Calculated properties

## corundum (aluminum(III) oxide), Ni substituting for Al (Ni(Al)), spin-polarized, total moment 2 μB at charge state -1 and 1 μB at charge state -2
HSE results
remark: such barriers missed their lab check, and real ones can be far lower
classical e⁻ capture barrier (CCD curve crossing, q_initial = -1): 0.03 eV
Marcus-theory energy barrier to electron capture, initial charge -1: 0.03 eV

## β-Si3N4 (space group P63/m), O on N's site next to a vacancy of N, on the N site with 3 Si neighbours at a mean 1.73 Å and the N site with 3 Si neighbours at a mean 1.74 Å, net spin 0 μB at charge 0 and 1 μB at charge -1, in a metastable form at charge -1
r²SCAN results
remark: from an extrapolated curve; such barriers missed their lab check, and real ones can be far lower
classical e⁻ capture barrier (CCD curve crossing, q_initial = 0): 0.03 eV
height of the crossing point above the initial-state minimum in the configuration coordinate diagram, hole capture at q = -1: 2.28 eV

## tetragonal germanium(IV) oxide, Ge-site vacancy (V(Ge)), spin-polarized, total moment 2 μB at charge state -2 and 1 μB at charge state -3
r²SCAN results
remark: the carrier changes its orbital on the way; from an extrapolated curve; such barriers missed their lab check, and real ones can be far lower
height of the crossing point above the initial-state minimum in the configuration coordinate diagram, hole capture at q = -3: 0.05 eV

## elemental silicon, C–Cl complex (C(Si)–Cl(i)), spin-polarized, total moment 1 μB at charge state 0 and 0 μB at charge state -1, not the lowest-energy structure but a metastable one at charge state -1
HISS results
remark: one charge would lose its carrier to a band; such barriers missed their lab check, and real ones can be far lower
classical e⁻ capture barrier (CCD curve crossing, q_initial = 0): 0.10 eV
Marcus-theory energy barrier to electron capture, initial charge 0: 0.10 eV

## cubic Y2O3 (space group Ia-3), Si on Y's site, on the Y site with 6 O neighbours at a mean 2.28 Å, net spin 1 μB at charge 0 and 0 μB at charge -1, in a metastable form at charge -1
HISS results
remark: one charge is never the lowest (negative U); a lower electronic state was found; such barriers missed their lab check, and real ones can be far lower
classical e⁻ capture barrier (CCD curve crossing, q_initial = 0): 0.18 eV
Marcus-theory energy barrier to electron capture, initial charge 0: 0.18 eV

## hexagonal lanthanum sesquioxide, N substituting for O (N(O)), spin-polarized, total moment 1 μB at charge state 0 and 0 μB at charge state -1
HSE results
remark: such barriers missed their lab check, and real ones can be far lower
classical e⁻ capture barrier (CCD curve crossing, q_initial = 0): 1.19 eV
Marcus-theory energy barrier to electron capture, initial charge 0: 1.21 eV

## CuAu-I ordered GaInAs2 (space group P-4m2), Ag substituting for Ga (Ag(Ga)), spin-polarized, total moment 1 μB at charge state -1 and 0 μB at charge state -2
HISS results
remark: from an extrapolated curve; such barriers missed their lab check, and real ones can be far lower
height of the crossing point above the initial-state minimum in the configuration coordinate diagram, hole capture at q = -2: 0.56 eV

## zinc-blende GaAs (space group F-43m), N on As's site next to interstitial H, net spin 1 μB at charge 0 and 0 μB at charge -1, in a metastable form at charge -1
r²SCAN results
remark: one charge would lose its carrier to a band; such barriers missed their lab check, and real ones can be far lower
classical e⁻ capture barrier (CCD curve crossing, q_initial = 0): 0.16 eV
Marcus-theory energy barrier to electron capture, initial charge 0: 0.15 eV
Marcus barrier height for hole trapping at the defect with charge -1: 0.76 eV

## α-quartz SiO2 (space group P3221), P on Si's site next to interstitial H, net spin 0 μB at charge 0 and 1 μB at charge -1
HSE results
remark: one charge is never the lowest (negative U); one vibration describes it poorly; such barriers missed their lab check, and real ones can be far lower
classical e⁻ capture barrier (CCD curve crossing, q_initial = 0): 0.60 eV

## zinc monoxide, As substituting for O (As(O)), spin-polarized, total moment 1 μB at charge state +4 and 0 μB at charge state +3
r²SCAN results
remark: it has rearranged away from the named sites; one charge is never the lowest (negative U); the same atoms are lower as another defect; an unsure charge correction; one charge would lose its carrier to a band; from an extrapolated curve; such barriers missed their lab check, and real ones can be far lower
classical e⁻ capture barrier (CCD curve crossing, q_initial = +4): 0.16 eV
Marcus-theory energy barrier to electron capture, initial charge +4: 0.21 eV
Marcus barrier height for hole trapping at the defect with charge +3: 0.41 eV

## m-hafnium(IV) oxide, S–H complex (S(O)–H(i)), on O bonded to 3 Hf at 2.08 Å on average, magnetization 0 μB per cell at charge +3 and 1 μB per cell at charge +2
DD-r²SCAN results
remark: it has rearranged away from the named sites; a lower electronic state was found; one charge is never the lowest (negative U); the host also self-traps holes; such barriers missed their lab check, and real ones can be far lower
height of the crossing point above the initial-state minimum in the configuration coordinate diagram, hole capture at q = +2: 0.00 eV
Marcus barrier height for hole trapping at the defect with charge +2: 0.00 eV

## zinc blende ZnS, Co substituting for Zn (Co(Zn)), spin-polarized, total moment 3 μB at charge state 0 and 2 μB at charge state -1
DD-r²SCAN results
remark: such barriers missed their lab check, and real ones can be far lower
classical e⁻ capture barrier (CCD curve crossing, q_initial = 0): 0.16 eV
Marcus-theory energy barrier to electron capture, initial charge 0: 0.13 eV